Computed values

hybrid DFT (HSE06) gives the complex formed by an Al substitutional on Ga and a Cd substitutional on Ga in GaN (charge 0, spin 1/2, about Cs symmetry, nucleus: Ga with 4 N at 1.94 to 1.95 Å, 1.95 Å from the atom with the most spin) (remark: the isotropic part lacks core polarization) a gallium-69 hyperfine parameter along the principal axis of weakest coupling of -83.0 MHz, an intermediate-magnitude principal value of the ⁶⁹Ga hyperfine tensor of -87.8 MHz and a ⁶⁹Ga A-tensor eigenvalue of largest magnitude of -89.1 MHz.